DFT results

Formula & Space group & Theory & r2SCAN product of volumetric thermal expansion coefficient and isothermal bulk modulus at 300 K [MPa/K] \\
\hline
SrHCl & P4/nmm, #129 & r2SCAN & 2.54 \\
2H-LiNbS2 & - & r2SCAN & 3.10 \\
LaB6 & Pm-3m, #221 & r2SCAN & 2.73 \\